Computed values

cubic AlLu3N (space group Pm-3m); MS2 (remark: doubtful: it includes the strain energy of another functional's geometry); formation energy -1.0 eV/atom